Simulation summary

With HSE, we obtain for Ag5InSr [#119] (remark: doubtful: it includes the strain energy of another functional's geometry) a formation energy per atom of -0.2 eV per atom.

Calculations on the (100) face of GeHfIr [#62] (6.5 Å slab) with r2SCAN+D3(BJ)+SOC yield an average DOS within approximately ±0.2 eV of the Fermi level of 0.525 states/eV per atom.

Calculations on CaLaPt4 [F-43m] with r2SCAN+rVV10 yield an average DOS within approximately ±0.4 eV of the Fermi level of 0.560 states/eV per atom.

Calculations on the (001) face of LiO2 [#205] (12.0 Å slab) with HISS yield a work function Φ of 6.4 eV.